## KCr4O8 (I4/m)
r2SCAN+U results
ΔHf: -2.19 eV per atom

## cubic zirconium monohydride (ZrH) (Pm-3)
r²SCAN results
ΔHf: -0.42 eV per atom

## orthorhombic Al1 F5 Hg1 (Immm)
r²SCAN results
ΔHf: -2.86 eV per atom

## tetragonal Mg1 O2 V1 (I4_1/amd)
r2SCAN+U results
ΔHf: -2.58 eV per atom